Calculated properties

Compound & Case & Method & Remark & E$_B$(Hf 4f7/2) (adsorbate-free surface E$_{vac}$ = 0, calibrated to one experimental line) [eV] \\
\hline
fluorinated monoclinic HfO2(-111), with 18.3 F per nm² & surface Hf atom (bonded to 3 O and 4 F, and to F of the adsorbate; 2.2 Å below the adsorbate-free surface's top heavy atom) beside intact adsorbed hexafluorobutadiene, coverage 0.76 per nm² & PBEsol ΔSCF on r2SCAN+rVV10 geometries & its lab check passed, but had no case like this; the surface is metastable, as it has a lower form; its calibration, in a metal, may not carry over; less sure, as electrons probably drifted into a level that the hole pulls down; less sure for a transition metal in a compound & 24.28 \\